[r2SCAN] Pt_Co at the 7-fold CoSi2(001)/Si(001) interface, 1.69×10¹⁴/cm² (remark: an idealized interface; this method failed its lab check): shift of the electron barrier (doped less clean) = -0.06 eV